DFT (r2SCAN) run on titanium (P6/mmm, no. 191), (10-10) surface plane, outermost layer Ti, subsurface Ti finished: average surface energy = 2.36 J m-2, average isotropic surface stress (positive = tensile) = 0.8 N/m [experiment: Ti (P63/mmc): mean surface energy = 1.7 J/m²]
DFT (r2SCAN) run on AgGdSi (P-62m, no. 189), (10-10) surface plane, outermost layer half a plane of Ag, subsurface Si and, on the other side, outermost layer half a plane of Ag, subsurface AgGdSi finished: average surface energy = 1.44 J m-2, average isotropic surface stress (positive = tensile) = 0.7 N/m